PBEsol gives B82-Zr2Al a γ (most stable face and termination) of 1.84 J m⁻² and a work function of the most stable termination of the lowest-energy surface of 4.17 eV.
r²SCAN predicts that Ba4Cu in Cmce has a γ (most stable face and termination) of 0.28 J m⁻² and a work function of the most stable termination of the lowest-energy surface of 2.50 eV.